Calculated properties

Q: What does r2SCAN give for GeMg2O4 in Fd-3m?
A: The mh* along the heaviest direction is 2.53 m_e, the energy separation between the highest and second-highest valence bands at the VBM k-point is 0.00 eV, the minimum interband spacing to the next-higher band over near-edge electron states is 1.45 eV and the closest approach in energy of the top valence band to the next lower band around the VBM is 0.00 eV.

Task: estimate the r2SCAN+rVV10 result for IMg2Sb in R-3m.
Answer: mh* along the heaviest direction 14.93 m_e, energy separation between the highest and second-highest valence bands at the VBM k-point 0.00 eV, minimum interband spacing to the next-higher band over near-edge electron states 2.08 eV, closest approach in energy of the top valence band to the next lower band around the VBM 0.00 eV and limited DOS effective mass of electrons 0.51 m_e

Task: estimate the r2SCAN+rVV10 result for As4GeSiZn2 in C2.
Answer: mh* along the heaviest direction 0.37 m_e, energy separation between the highest and second-highest valence bands at the VBM k-point 0.13 eV, minimum interband spacing to the next-higher band over near-edge electron states 0.01 eV, closest approach in energy of the top valence band to the next lower band around the VBM 0.05 eV, energy separation between the CBM and the opposite-spin conduction band edge 0.00 eV and abs(Ev↑ − Ev↓) 0.00 eV

Q: What does r2SCAN+D4 give for SiH in Pnma (remark: or more)?
A: The mh* along the heaviest direction is 50 m_e.

Task: estimate the r2SCAN result for Bi2KS4Tl in P2/m.
Answer: mh* along the heaviest direction 0.31 m_e, energy separation between the highest and second-highest valence bands at the VBM k-point 1.57 eV, minimum interband spacing to the next-higher band over near-edge electron states 0.54 eV, closest approach in energy of the top valence band to the next lower band around the VBM 1.36 eV, energy separation between the CBM and the opposite-spin conduction band edge 0.00 eV and abs(Ev↑ − Ev↓) 0.00 eV

Q: What does r2SCAN give for CdLi2MgSb2 in I-42d?
A: The mh* along the heaviest direction is 0.40 m_e, the energy separation between the highest and second-highest valence bands at the VBM k-point is 0.02 eV, the minimum interband spacing to the next-higher band over near-edge electron states is 0.00 eV, the closest approach in energy of the top valence band to the next lower band around the VBM is 0.00 eV and the r2SCAN-calculated heaviest directional mass among electrons and holes is 0.40 m_e.

Q: What does r2SCAN give for PbYCuSe3 in Cmcm?
A: The mh* along the heaviest direction is 1.89 m_e, the energy separation between the highest and second-highest valence bands at the VBM k-point is 0.20 eV, the minimum interband spacing to the next-higher band over near-edge electron states is 0.19 eV, the closest approach in energy of the top valence band to the next lower band around the VBM is 0.01 eV, the energy separation between the CBM and the opposite-spin conduction band edge is 0.00 eV and the abs(Ev↑ − Ev↓) is 0.00 eV.

Task: estimate the r2SCAN+rVV10 result for BaPb4Se5 in I4/mmm.
Answer: mh* along the heaviest direction 0.55 m_e, energy separation between the highest and second-highest valence bands at the VBM k-point 0.25 eV, minimum interband spacing to the next-higher band over near-edge electron states 0.01 eV, closest approach in energy of the top valence band to the next lower band around the VBM 0.10 eV and larger of the average electron and hole effective masses 0.27 m_e

Task: estimate the r2SCAN+rVV10 result for O6Pa2Sn in P-31m.
Answer: mh* along the heaviest direction 2.38 m_e, energy separation between the highest and second-highest valence bands at the VBM k-point 2.01 eV, minimum interband spacing to the next-higher band over near-edge electron states 0.43 eV and closest approach in energy of the top valence band to the next lower band around the VBM 1.90 eV

Task: estimate the r2SCAN+rVV10 result for stannite Cu2SiTe4Zn.
Answer: mh* along the heaviest direction 0.42 m_e, energy separation between the highest and second-highest valence bands at the VBM k-point 0.00 eV, minimum interband spacing to the next-higher band over near-edge electron states 1.06 eV, closest approach in energy of the top valence band to the next lower band around the VBM 0.00 eV and n-type Nv*K* 2.0

Q: What does r2SCAN+rVV10 give for spinel CdLu2Se4?
A: The mh* along the heaviest direction is 0.78 m_e, the energy separation between the highest and second-highest valence bands at the VBM k-point is 0.00 eV, the minimum interband spacing to the next-higher band over near-edge electron states is 1.27 eV, the closest approach in energy of the top valence band to the next lower band around the VBM is 0.00 eV, the energy separation between the CBM and the opposite-spin conduction band edge is 0.00 eV and the abs(Ev↑ − Ev↓) is 0.00 eV.

Task: estimate the r2SCAN+rVV10 result for Cu2S4SnZn in I-4.
Answer: mh* along the heaviest direction 0.86 m_e, energy separation between the highest and second-highest valence bands at the VBM k-point 0.07 eV, minimum interband spacing to the next-higher band over near-edge electron states 1.51 eV, closest approach in energy of the top valence band to the next lower band around the VBM 0.00 eV, larger of the average electron and hole effective masses 0.82 m_e and contrast in directionality between electrons and holes 1.1

Task: estimate the r2SCAN+D4 result for Br2NbS in C2 (remark: or more).
Answer: mh* along the heaviest direction 50 m_e

Task: estimate the r2SCAN+rVV10 result for defect chalcopyrite Ga2HgSe4.
Answer: mh* along the heaviest direction 0.73 m_e, energy separation between the highest and second-highest valence bands at the VBM k-point 0.00 eV, minimum interband spacing to the next-higher band over near-edge electron states 1.53 eV, closest approach in energy of the top valence band to the next lower band around the VBM 0.00 eV, energy separation between the CBM and the opposite-spin conduction band edge 0.00 eV and abs(Ev↑ − Ev↓) 0.00 eV

Task: estimate the r2SCAN+rVV10 result for GaOBr in Pca21.
Answer: mh* along the heaviest direction 12.75 m_e, energy separation between the highest and second-highest valence bands at the VBM k-point 0.20 eV and mean conduction-band effective mass parallel to the layers 0.37 m_e

Q: What does r2SCAN+rVV10 give for AgHgSI in Pna21?
A: The mh* along the heaviest direction is 6.04 m_e, the energy separation between the highest and second-highest valence bands at the VBM k-point is 0.05 eV, the minimum interband spacing to the next-higher band over near-edge electron states is 1.04 eV and the closest approach in energy of the top valence band to the next lower band around the VBM is 0.00 eV.

Q: What does r2SCAN+rVV10 give for BrIn2PS in P3m1?
A: The mh* along the heaviest direction is 7.18 m_e, the energy separation between the highest and second-highest valence bands at the VBM k-point is 0.00 eV, the minimum interband spacing to the next-higher band over near-edge electron states is 1.68 eV, the closest approach in energy of the top valence band to the next lower band around the VBM is 0.00 eV and the mean conduction-band effective mass parallel to the layers is 0.16 m_e.

Q: What does r2SCAN give for BaO4Tl2 in Pnma?
A: The mh* along the heaviest direction is 4.17 m_e, the energy separation between the highest and second-highest valence bands at the VBM k-point is 0.17 eV, the minimum interband spacing to the next-higher band over near-edge electron states is 1.41 eV, the closest approach in energy of the top valence band to the next lower band around the VBM is 0.00 eV, the energy separation between the CBM and the opposite-spin conduction band edge is 0.00 eV and the abs(Ev↑ − Ev↓) is 0.00 eV.

Task: estimate the r2SCAN result for Si2O3 in R-3c.
Answer: mh* along the heaviest direction 0.96 m_e, energy separation between the highest and second-highest valence bands at the VBM k-point 2.59 eV, minimum interband spacing to the next-higher band over near-edge electron states 0.00 eV, closest approach in energy of the top valence band to the next lower band around the VBM 2.44 eV, energy separation between the CBM and the opposite-spin conduction band edge 0.00 eV and abs(Ev↑ − Ev↓) 0.00 eV

Q: What does r2SCAN give for AgS2Y in I4_1md?
A: The mh* along the heaviest direction is 5.01 m_e, the energy separation between the highest and second-highest valence bands at the VBM k-point is 0.00 eV and the hole Fermi surface complexity factor is 6.2.

Q: What does r2SCAN+rVV10 give for NaSbSn in P6_3mc?
A: The mh* along the heaviest direction is 2.61 m_e, the energy separation between the highest and second-highest valence bands at the VBM k-point is 0.91 eV, the minimum interband spacing to the next-higher band over near-edge electron states is 1.11 eV, the closest approach in energy of the top valence band to the next lower band around the VBM is 0.12 eV and the hole Fermi surface complexity factor is 19.8.

Q: What does r2SCAN give for PbSnI4 in P21/m?
A: The mh* along the heaviest direction is 4.70 m_e, the energy separation between the highest and second-highest valence bands at the VBM k-point is 0.04 eV, the minimum interband spacing to the next-higher band over near-edge electron states is 0.00 eV, the closest approach in energy of the top valence band to the next lower band around the VBM is 0.00 eV, the energy separation between the CBM and the opposite-spin conduction band edge is 0.00 eV and the abs(Ev↑ − Ev↓) is 0.00 eV.

Task: estimate the r2SCAN result for La2O2Te in I4/mmm.
Answer: mh* along the heaviest direction 2.42 m_e, energy separation between the highest and second-highest valence bands at the VBM k-point 1.12 eV, minimum interband spacing to the next-higher band over near-edge electron states 0.11 eV, closest approach in energy of the top valence band to the next lower band around the VBM 0.00 eV, energy separation between the CBM and the opposite-spin conduction band edge 0.00 eV and abs(Ev↑ − Ev↓) 0.00 eV

Q: What does r2SCAN give for BaO6Sb2 in P-31m?
A: The mh* along the heaviest direction is 5.12 m_e, the energy separation between the highest and second-highest valence bands at the VBM k-point is 0.22 eV, the minimum interband spacing to the next-higher band over near-edge electron states is 2.71 eV, the closest approach in energy of the top valence band to the next lower band around the VBM is 0.01 eV, the energy separation between the CBM and the opposite-spin conduction band edge is 0.00 eV and the abs(Ev↑ − Ev↓) is 0.00 eV.